DFT-PBEsol gives a (110) slab of UAu2Al2 in Cmme (4.3 Å thick film) (remark: not the ground state) a nearest-neighbor distance averaged over all atoms of 2.656 Å, a distance between the top and bottom atomic planes of the slab of 2.983 Å and a minimum distance between any two atoms of 2.565 Å.
DFT-PBEsol gives a (10-11) slab of CoNi in P-3m1 (8.2 Å thick film) a nearest-neighbor distance averaged over all atoms of 2.372 Å, a distance between the top and bottom atomic planes of the slab of 7.799 Å and a minimum distance between any two atoms of 2.347 Å.